Calculated properties

Calculations on an O vacancy near the interface of amorphous HfO2 on amorphous InGa3Zn2O8 (0.7 Å into the amorphous InGa3Zn2O8 from interface 1, total charge 0, reaction: the O vacancy + H2 → 2 H on its cations) with r2SCAN (remark: one path at one site in one model; an end point may not be fully relaxed; the products have a lower arrangement; not checked against measurements) yield a final-state energy relative to the isolated neutral site and gas-phase H2 of 1.29 eV.

With r2SCAN+rVV10, we obtain for an O vacancy near the interface of amorphous Al2O3 on amorphous InGaZn4O7 (5.1 Å into the amorphous Al2O3 from interface 2, total charge 0, reaction: the O vacancy + H2 → 2 H on its cations) (remark: one path at one site in one model; not checked against measurements) a final-state energy relative to the isolated neutral site and gas-phase H2 of -0.97 eV.

Calculations on a regular Ga-O bond near the interface of amorphous HfO2 on amorphous InGaZn4O7 (2.1 Å into the amorphous InGaZn4O7 from interface 1, total charge 0, reaction: Ga-O + H2 → Ga-H + H-O) with r2SCAN+rVV10 (remark: one path at one site in one model; the products have a lower arrangement; not checked against measurements) yield a final-state energy relative to the isolated neutral site and gas-phase H2 of 0.92 eV.

With r2SCAN, we obtain for a-ZrO2/a-Al2O3 interface with a nearby oxygen vacancy (0.1 Å into the amorphous Al2O3 from interface 1, total charge 0, reaction: the O vacancy + H2 → 2 H on its cations) (remark: one path at one site in one model; not checked against measurements) a final-state energy relative to the isolated neutral site and gas-phase H2 of -1.64 eV.

With HSE06, we obtain for a-Al2O3/a-InGaZnO4 interface with a nearby oxygen vacancy (5.1 Å into the amorphous Al2O3 from interface 1, total charge 0, reaction: the O vacancy + H2 → 2 H on its cations) (remark: one path at one site in one model; not checked against measurements) a final-state energy relative to the isolated neutral site and gas-phase H2 of -0.05 eV.

With HISS, we obtain for an O vacancy near the o-Hf0.5Zr0.5O2(100)/a-SiO2 interface (1.8 Å into the orthorhombic Hf0.5Zr0.5O2 from interface 1, total charge 0, reaction: the O vacancy + H2 → 2 H on its cations) (remark: one path at one site in one model; an end point may not be fully relaxed; the path dips below its end; not checked against measurements) a final-state energy relative to the isolated neutral site and gas-phase H2 of -1.13 eV.

Calculations on an O vacancy near the o-HfO2(100)/a-SiO2 interface (0.7 Å into the orthorhombic HfO2 from interface 1, total charge 0, reaction: among the atoms of the O vacancy + H2, a step that breaks O-Si and forms Hf-O and Hf-H) with HISS (remark: one path at one site in one model; not checked against measurements) yield a final-state energy relative to the isolated neutral site and gas-phase H2 of -1.47 eV.

Calculations on an O vacancy near the interface of amorphous Al2O3 on β-Ga2O3(-201) (3.3 Å into the β-Ga2O3 from interface 1, total charge 0, reaction: the O vacancy + H2 → 2 H on its cations) with r2SCAN (remark: one path at one site in one model; not checked against measurements) yield a final-state energy relative to the isolated neutral site and gas-phase H2 of 0.60 eV.